Calculated properties

monoclinic β-Ga₂O₃ (C2/m) with 2.78% of the O atoms replaced by S (1.6×10²¹ cm⁻³), periodic array of neutral dopants, site beside 3 Ga (1 of them tetrahedral), at the undoped r2SCAN lattice, no spin-orbit coupling / r2SCAN (remark: not checked against measurements; the valence band edge is ill-defined) / theoretical mean energy of the S p level in the gap (above the valence band edge) 0.34 eV / theoretical bottom of the S p level in the gap (above the valence band edge) 0.17 eV / theoretical top of the S p level in the gap (above the valence band edge) 0.46 eV / in-gap S p-level filling 100 % / share on S of the S p level in the gap 31 %